First-principles data

We ran PET-MAD-S 1.6 (machine-learned potential) on Ba2AlVO6 (space group Fm-3m) and found that its lowest optical phonon frequency at Γ (imaginary shown as negative) is 147.9 1/cm.
When Au2In3Sb (space group No. 160) is calculated with HSE06, the D(E) averaged from about 0.2 eV below to about 0.2 eV above EF is 0.303 states/eV per atom.
We ran PBEsol on NaRhS2 (space group No. 164) (-1% strain applied along the [11-20] axis) and found that its lowest optical phonon frequency at Γ (imaginary shown as negative) is 124.2 1/cm.
When Mg2OS (space group Pmmn) is calculated with HSE06, the average volume per atom is 13.8 Å³ per atom.
We ran N12 on Fe2Al3 (space group No. 139) and found that its D(E) averaged from about 0.4 eV below to about 0.4 eV above EF is 0.963 states/eV per atom and its largest local magnetic moment (spin contribution) is 0.010 Bohr magnetons.
We ran r2SCAN on BeTe (space group No. 136) (+2% strain applied along the [110] axis) and found that its average volume per atom is 23.9 Å³ per atom.
We ran PBEsol on HfTaCd (space group No. 129) and found that its room-temperature resistivity is 36.6 uOhm cm.
When ZrRuAl (space group No. 63) is calculated with r²SCAN+SOC, the ΔHf is -0.69 eV/atom.
We ran PBEsol on La2ZnGa3Al4 (space group No. 115) and found that its average volume per atom is 19.8 Å³ per atom.
When ZrPdNiSn (space group No. 216) is calculated with r2SCAN, the unit-cell parameter a is 6.446 Å, the density is 9.303 g/cc and the mean nearest-neighbor separation is 2.791 Å.
We ran HISS on LiHf2Ti (space group P4/mmm) and found that its lowest optical phonon frequency at Γ (imaginary shown as negative) is 87.83 1/cm.
When ordered Mg0.2Cd0.8Te (space group No. 119) is calculated with N12-SX, the computed band gap is 1.81 eV.